| Crystal | Symmetry | Case | Method | Result |
|---|---|---|---|---|
| MnFeVO$_{5}$ | C2/c | transition: Néel | r2SCAN linear response | Weiss constant θ from linear-response J$_{ij}$ -599 K |
| MnCoSb$_{2}$ | P$\bar{3}$m1 | transition: Curie | r2SCAN linear response | Weiss constant θ from linear-response J$_{ij}$ 449 K; magnon band width W$_{mag}$ (linear-response method) 771 meV |
| Mg4Mn2As2Te3 | R-3m | transition: Néel | r2SCAN linear response | Weiss constant θ from linear-response J$_{ij}$ -1766 K |
| Mn$_{2}$BiSb | P$\bar{3}$m1 | transition: Curie | r2SCAN linear response | Weiss constant θ from linear-response J$_{ij}$ 754 K; magnon band width W$_{mag}$ (linear-response method) 171 meV; D$_{sw}$ (linear response) 675 meV Å² |
| MnAgAu | Pnma | transition: Curie | PBE linear response | Weiss constant θ from linear-response J$_{ij}$ 669 K |
| Mn$_{2}$RuP$_{2}$ | P4$_{2}$/nmc | transition: Curie | PBE linear response | Weiss constant θ from linear-response J$_{ij}$ 1265 K; magnon band width W$_{mag}$ (linear-response method) 373 meV |
| SrMn$_{2}$P$_{2}$ | I4/mmm | - | r2SCAN linear response | Weiss constant θ from linear-response J$_{ij}$ -3392 K |